Simulation summary

At the r2SCAN+rVV10 level, acetic acid adsorbed on hydroxylated α-Al2O3(0001), with 5.1 terminal OH and 5.1 bridging OH per nm² (coverage 0.73 per nm², intact) (remark: a bond of the surface opens) shows a minimum O-Al distance between adsorbate O and surface Al of 1.92 angstrom, a shortest hydrogen bond (O-H···O), adsorbate H to acceptor of 1.45 angstrom, a largest adsorption-induced change in O-H bond length of 0.099 angstrom, a largest adsorption-induced change in C-O bond length of -0.069 angstrom and a largest adsorption-induced change in C-C bond length of -0.013 angstrom.